crystal, symmetry, case, lab value, functional, remark, result
Cd2HgS2Se, "Cmc2_1, orthorhombic", "(100)-oriented surface, 18.9 Å thin film", -, r²SCAN, -, E_surf 0.40 J/m^2
Au3Cu5Sn8, "P-3m1, trigonal", "Au_Sn⁰ defect (site 4 of 4), relative to the pure elements, supercell of 48 atoms", -, PET-OMat-S (machine-learned potential), -, ΔEf 0.10 eV
Ti3VMo4Pd4, "I4mm, tetragonal", -, -, r2SCAN-L, -, density of states within about 0.4 eV of the Fermi energy 0.683 states/eV per atom; mixing enthalpy with respect to P4/nmm VMoPd and P4/nmm TiMoPd -2.354 meV/atom
Y3Ni2Si2, "Immm, orthorhombic", "(010)-oriented surface, 8.1 Å thin film", -, optPBE-vdW, doubtful: it includes the strain energy of another functional's geometry, E_surf 1.56 J/m^2
wolframite-type ScTaO4, P2/c, -, -, PBEsol, -, computed maximum gap around the Fermi energy 4.136 eV; computed E_LUMO − E_HOMO 4.136 eV
Ti6CO2, "P-31m, trigonal", "V_O⁰ defect, supercell of 27 atoms", -, MS-PBEl, -, density of states within about 0.4 eV of the Fermi energy 0.751 states/eV per atom
ZrVCo, Imma, -, -, r2SCAN-L, -, density of states within about 0.4 eV of the Fermi energy 1.092 states/eV per atom
MgCd5Te6, "P-4m2, tetragonal", "Cd_i⁰ defect, relative to the pure elements, supercell of 24 atoms", -, WC, doubtful: it includes the strain energy of another functional's geometry, ΔEf 1.32 eV
Hf2TaRh3Zn6, "Cmm2, orthorhombic", -, -, r²SCAN, -, mean Hf–neighbor distance (14 nearest neighbors) 2.960 Å
PtPdTeSe3, "Pc, monoclinic", "V_Se⁰ defect (site 1 of 3), supercell of 24 atoms", -, optB88-vdW, -, density of states within about 0.4 eV of the Fermi energy 0.405 states/eV per atom
Y2Ga3Al3, R-3m, "(10-11) surface, 10.4 Å film", -, PBEsol, -, vacuum work function 3.64 eV
1T-PtS2, "P-3m1, trigonal", -, "a = 3.54, c = 5.02 Å (CdI2 type (C6))", r2SCAN+D3(BJ), "doubtful: the k-mesh, or the interpolation on it, may be too coarse", unit-cell parameter c 5.167 Å
AgAl6, R-3m, "Pb substituting for Ag, 1 in 4", -, optB88-vdW, -, substitution energy E_sub 1.49 eV
Cu2MoSe4, "I-42m, tetragonal", "sheet, 1-layer", -, optPBE-vdW, -, electron affinity χ 4.44 eV
Hf5Al, "P-62m, hexagonal", -, -, r²SCAN, -, cell length a 5.425 Å; unit-cell parameter c 4.956 Å; volumetric mass density 12.09 g/cm^3; mean NN distance 3.039 Å; mean Hf–neighbor distance (12 nearest neighbors) 3.105 Å
Ta3Pd, "Cmmm, orthorhombic", "(100)-oriented surface, 6.9 Å thin film", -, EAM (force field), -, E_surf 2.17 J/m^2
Pb2CdS3, "Immm, orthorhombic", "(001)-oriented surface, 6.1 Å thin film", -, HSEsol, -, computed direct band gap 0.481 eV
K2NaGaI4, "P2/m, monoclinic", -, -, HSE06, -, formation energy per atom -1.31 eV atom⁻¹
La2Zn6SiGe, Amm2, -, -, MACE-MPA-0 (machine-learned potential), -, B0 75 GPa
Li2ThBr6, "P-31m, trigonal", "sheet, 1-layer", -, MVS, -, electron affinity χ 3.34 eV
Au5Ag6Ga, "Immm, orthorhombic", -, -, PBEsol, -, average volume per atom 16.7 Å³/atom
TlSe-type TlS, -, "Ge_Tl defect (4-fold site), substituted fraction x = 1/16", -, PET-OMat-S (machine-learned potential), -, substitution energy E_sub -0.86 eV
Cd2GeSe4, "I-42m, tetragonal", "V_Se⁰ defect, relative to the pure elements, supercell of 35 atoms", -, r²SCAN, -, ΔEf 1.97 eV
TiNb2Mo4Al, "R-3m, rhombohedral", "(10-10)-oriented surface, 6.5 Å thin film", -, HSE06, -, computed VBM–CBM gap 0.00 eV